Computed values

Mn3Rh4Ge (space group I4/mmm) by DFT (r2SCAN) (remark: metallic, and in good metals electrons carry most of the heat) -> K/G 1.99, compressional wave velocity 5.64 km/s, speed of sound (transverse waves) 3.09 km/s, average sound speed v_avg 3.45 km/s, TD 428 K, lower limit of lattice thermal conductivity 1.1 W m⁻¹ K⁻¹
Zr6AgC4 (space group Cmcm) by DFT (r2SCAN) -> shortest Zr–C bond length 2.26 Å, shortest Zr–Ag bond length 2.75 Å
NaLiSr2Br6 (space group R3) by r2SCAN+rVV10 -> Bader partial charge averaged over Na sites 0.87 e, Bader partial charge averaged over Li sites 0.92 e, Bader partial charge averaged over Sr sites 1.60 e, Bader partial charge averaged over Br sites -0.83 e
TiTa3(PO4)6 (space group P1) by r2SCAN+U -> shear modulus 36.4 GPa, tensile modulus 93.7 GPa, Poisson's ratio ν 0.29, density 3.98 g/cc, bulk modulus 67.7 GPa, universal anisotropy index A^U 1.6
Ti3RuPd2 (space group P4/mmm) by DFT (r2SCAN) -> calculated bandgap 0.0 eV
Ti4W2C3S3 (space group C2/c) by DFT (r2SCAN) -> maximum ρλ over the transport axes 32.7 ×10⁻¹⁶ Ω m²
ZrIn (space group P4/mmm) by DFT (r2SCAN) -> average QTAIM atomic volume of Zr 18.4 Å3, average QTAIM atomic volume of In 25.5 Å3
YCo2Sb2 (space group I4/mmm) by DFT (r2SCAN) -> bulk modulus 107 GPa
V2RhPd (space group P4/mmm) by DFT (r2SCAN) -> L* 83, color coordinate a* 1, b* 0.00, colour coordinate C* (CIELAB) 1
Bi4Ru2O11 (space group P-1) by DFT (r2SCAN) -> electron effective mass at 11° from [1−10] 0.39 m₀, electron effective mass at 19° from [110] 0.44 m₀
CuAsTe (space group Pnma) by DFT (r2SCAN) -> Cu 3d partial density of states at the Fermi level per eV per Cu atom 0.10, As 4s partial density of states at the Fermi level per eV per As atom 0.014, As 4p partial density of states at the Fermi level per eV per As atom 0.17, Te 5s partial density of states at the Fermi level per eV per Te atom 0.006, Te 5p partial density of states at the Fermi level per eV per Te atom 0.21
TiCrRh6 (space group P4/mmm) by DFT (r2SCAN) -> N(EF) 0.86 per eV per atom
VCoRh (space group Cm) by DFT (r2SCAN) -> smallest cobalt–cobalt separation d_min 2.49 Å, shortest V–Co bond length 2.51 Å, shortest V–Rh bond length 2.52 Å, shortest Co–Rh bond length 2.54 Å
CaCu3Rh4O12 (space group Im-3) by DFT (r2SCAN) -> electron occupation of the 3d subshell per copper atom 9.1, copper 3d band centre (filled states only, Fermi level at zero) -3.46 eV, electron occupation of the 4d subshell per rhodium atom 7.1, rhodium 4d band centre (filled states only, Fermi level at zero) -3.37 eV, electron occupation of the 2p subshell per oxygen atom 4.9, oxygen 2p band centre (filled states only, Fermi level at zero) -4.56 eV
Hf2Cu7 (space group C2/m) by DFT (r2SCAN) -> maximum ρλ over the transport axes 19.0 ×10⁻¹⁶ Ω m²
Ta4InGeC2 (space group P-6m2) by DFT (r2SCAN) -> unscreened intraband plasma energy 4.22 eV, lowest principal unscreened plasma frequency 2.63 eV, energy of the lowest plasmon mode 20.65 eV, solar absorptance αs (opaque) 44 %, T_vis of a 10 nm film 27 %, hyperbolic spectral bandwidth Δ(ħω) 0.00 eV